DFT results

Cleavage through a sheet of Sn on Au sites in the (111) plane of Au in Fm-3m (3.39 Sn per nm² or 1 per 4 primitive cells of the plane, neutral cell, cut between atomic planes 2.38 Å apart) was studied in r2SCAN+rVV10 on r2SCAN geometries (remark: not checked against measurements), where its relaxed work of separation W_sep (both surfaces combined) equals 2.00 J/m².